Calculations on Ba2PaSb3 (barium protactinium antimonide) [C2/m] with DFT-HSE06 yield a computed minimum direct band gap of 1.10 eV, a bandgap calculated with spin–orbit coupling (SOC) of 0.89 eV and a computed direct band gap with SOC of 1.00 eV.